Mg$_{2}$Ir$_{5}$BeB$_{2}$ (P4/mbm) was studied in r2SCAN, where its shear modulus equals 114 GPa and its E-modulus equals 295 GPa.
Pa$_{3}$Al (I4/mmm) was studied in r2SCAN, where its shear modulus equals 56 GPa and its E-modulus equals 142 GPa.
Within r2SCAN, FeB-type zirconium monogermanide is found to have a shear modulus of 75 GPa and an E-modulus of 190 GPa.
Within r2SCAN, KY3F10 (Fm-3m) is found to have a shear modulus of 46 GPa and an E-modulus of 119 GPa.
BaMg$_{3}$Ge$_{2}$ (C2/m) was studied in r2SCAN, where its shear modulus equals 33 GPa and its E-modulus equals 79 GPa.
MgRu$_{2}$Si (Cmcm) was studied in r2SCAN, where its shear modulus equals 79 GPa and its E-modulus equals 204 GPa.
HfTaB$_{2}$ (Amm2) was studied in r2SCAN, where its shear modulus equals 197 GPa and its E-modulus equals 467 GPa.
rubidium cyanate (RbOCN) (Ima2) was studied in r2SCAN, where its shear modulus equals 11 GPa and its E-modulus equals 29 GPa.
LuZr (P$\bar{6}$m2) was studied in r2SCAN, where its shear modulus equals 43 GPa and its E-modulus equals 107 GPa.
Y$_{4}$HfN$_{5}$ (I4) was studied in r2SCAN, where its shear modulus equals 138 GPa and its E-modulus equals 331 GPa.
Ta$_{3}$In (P4/mmm) was studied in r²SCAN+rVV10, where its shear modulus equals 85 GPa and its E-modulus equals 219 GPa.
Within r2SCAN, Tl$_{2}$ZrO$_{3}$ (P2$_{1}$/m) is found to have a shear modulus of 9 GPa and an E-modulus of 23 GPa.